monoclinic ScOF, (001)-plane biaxial strain: -1% by DFT-LDA => theoretical minimum vertical band gap 4.568 eV
Al5As2Sb3 (R3m) by PET-MAD-S 1.6 (machine-learned potential) => V/N 26.8 Å3/atom
CuNiSbS3 (P212121), +1% biaxial strain in the (001) plane, other dimensions held by GGA-PBEsol => theoretical minimum vertical band gap 0.248 eV
tetragonal K<sub>2</sub>HgSiTe<sub>4</sub> (#121), -0.75% axial strain in the [001] direction by HSE => theoretical E<sub>gap</sub> 1.55 eV
tetragonal ErPS<sub>4</sub> (#141) by HISS => net spin moment 0.50 Bohr magnetons per atom
monoclinic FeMoSe<sub>4</sub> (iron molybdenum selenide) (#13) by PET-OMat-S (machine-learned potential) (remark: without LO-TO splitting) => top zone-centre optical mode 287 cm^-1
tetragonal Ca<sub>2</sub>VO<sub>4</sub> (calcium vanadium oxide) (#139), cell parameters taken from Sr<sub>2</sub>VO<sub>4</sub> by GGA-PBEsol => net spin moment 0.12 Bohr magnetons per atom
monoclinic Al<sub>3</sub>SiCP<sub>2</sub>N (#8) by r²SCAN => relative energy taking the Pm atomic ordering with 62% unlike-species pairs as zero 167.4 meV atom⁻¹
Ru4Rh3Co (Pm), +1.6% biaxial strain in the (001) plane by GGA-PBEsol => longest Co–neighbour distance in the first coordination sphere 2.753 Å, (001) out-of-plane strain -0.981 %
cubic Re<sub>3</sub>Ir intermetallic (#221), (001)-plane biaxial strain: +2% by HSE (remark: doubtful) => total energy per atom referenced to zero strain 17.37 meV atom⁻¹
rhombohedral Cd<sub>4</sub>SnS<sub>5</sub> (cadmium tin sulfide) (#166) by MACE-MPA-0 (machine-learned potential) => compression modulus 68 GPa
tetragonal PbSrTi<sub>2</sub>O<sub>6</sub> (lead strontium titanium oxide) (#123) by r²SCAN => V/N 12.1 Å3/atom
orthorhombic Cr<sub>2</sub>NiB<sub>2</sub> (chromium nickel boride) (#71) by HSEsol => theoretical E<sub>gap</sub> 0.00 eV
monoclinic Zr<sub>2</sub>SnTiTe<sub>8</sub> (zirconium tin titanium telluride) (#12), (001)-plane biaxial strain: +3% by r2SCAN+D3(BJ) => density of states within about 0.4 eV of the Fermi energy 0.398 states/eV per atom, ⟨σ<sub>∥</sub>⟩ (tension positive) 1.983 GPa
trigonal Cd<sub>3</sub>ZnS<sub>3</sub>Te (#156) by Stillinger-Weber (force field) => V/N 25.4 Å3/atom
tetragonal Pt<sub>5</sub>AuP (platinum gold phosphide) (#123) by GGA-PBEsol => formation energy per atom -0.18 eV/atom
YWAs3 (P21/m), -1% biaxial strain in the (001) plane by r²SCAN => power reflection coefficient at 589 nm 37.85 %, index of refraction at 589 nm 2.629, k (589 nm) 1.937, index of refraction at 193 nm 1.534, k (193 nm) 1.653
monoclinic SrTiN<sub>2</sub>O<sub>8</sub> (#15), (100)-plane biaxial strain: -3.6% by r²SCAN => a-axis lattice constant 16.55 Å, b 4.652 Å, unit-cell parameter c 7.492 Å, density 3.655 g/cc, mean distance to the closest neighbouring atom 1.495 Å, minimum first-shell distance around Sr 2.499 Å
tetragonal NbNi intermetallic (#123) by r²SCAN => V/N 14.0 Å3/atom
cubic NaAu<sub>3</sub>TiTe<sub>4</sub> (sodium gold titanium telluride) (#215) by PBEsol+DMFT => theoretical E<sub>gap</sub> 0.87 eV
orthorhombic SrZn<sub>2</sub>O<sub>3</sub> (strontium zinc oxide) (#71) by vdW-DF-cx => theoretical E<sub>gap</sub> 1.40 eV
rhombohedral CsNa<sub>2</sub>As (cesium sodium arsenide) (#160) by SevenNet-0 (machine-learned potential) => V/N 38.1 Å3/atom
tetragonal Nb<sub>3</sub>Ru<sub>4</sub>Ag intermetallic (#139) by PET-OMat-S (machine-learned potential) => lowest ω<sub>opt</sub>(Γ) (< 0 if imaginary) 80.40 cm^-1
NbCo4Ti5 (P4/mmm), at 9 GPa by DFT-LDA => net spin moment 0.00 Bohr magnetons per atom